crystal & symmetry & functional & result \\
\hline
Ca₃LaAl₈ & R3m & DFT-r2SCAN & mean Bader basin volume (Ca) 14.6 Å³; mean Bader basin volume (La) 24.2 Å³; mean Bader basin volume (Al) 23.8 Å³ \\
ThCN & C2/m & DFT-r2SCAN & elastic constant (C44) 16.6 GPa; elastic constant (C55) 35.2 GPa; elastic constant (C66) 54.6 GPa; elastic constant (C15) -0.3 GPa; elastic constant (C25) -24.5 GPa; elastic constant (C35) -29.2 GPa \\
NiPd₅Cu₄ & P4/mmm & DFT-r2SCAN & mean Bader basin volume (Ni) 10.6 Å³; mean Bader basin volume (Pd) 15.5 Å³; mean Bader basin volume (Cu) 10.9 Å³ \\
Cs₂KAg₂Br₇ & I4/mmm & r²SCAN+rVV10 & formation energy -1.22 eV/atom \\